Computed values

rhombohedral Ba1 Pb3 in R3̄m, +2.25% strain along the [0001] axis, no transverse cell relaxation by r²SCAN => density of states within about 0.4 eV of the Fermi energy 0.477 states/eV per atom, axial stress under uniaxial loading (tensile positive) 1.341 GPa
orthorhombic Al1 Ca8 Cd1 Mg6 in Cmmm by PBEsol => density of states within about 0.4 eV of the Fermi energy 0.743 states/eV per atom
orthorhombic Al6 Co5 in Immm, -0.8% [100] uniaxial strain by HSE12s => density of states within about 0.4 eV of the Fermi energy 0.244 states/eV per atom, E_strain 0.817 meV per atom, axial stress under uniaxial loading (tensile positive) -2.774 GPa
Ir2Pd2CoNi3Si4 in Fmm2, +2.25% shear strain between [010] and [100] by PBEsol => density of states within about 0.4 eV of the Fermi energy 0.533 states/eV per atom, E_strain 2.218 meV per atom, τ 2.590 GPa
cubic Pb1 Pt1 Sr1 in P2₁3, -1.5% biaxial strain parallel to (001) by rSCAN => density of states within about 0.4 eV of the Fermi energy 0.486 states/eV per atom
trigonal Cu4 Ge2 Ni5 Sb1 in P3m1 by PBEsol (remark: doubtful: the cells may differ in a second way, such as a distortion that only some of them made, so their differences needn't come from the stated change) => density of states within about 0.4 eV of the Fermi energy 0.499 states/eV per atom
hexagonal Co6 Ge4 Si2 Zr1 in P6̄m2 by SCAN => density of states within about 0.4 eV of the Fermi energy 0.531 states/eV per atom
hexagonal C2 Cd1 Hf3 in P6₃/mmc, +0.8% biaxial strain parallel to (112̄0) by r²SCAN => density of states within about 0.4 eV of the Fermi energy 0.328 states/eV per atom, E_strain 2.021 meV per atom, mean in-plane stress (negative in compression) 2.484 GPa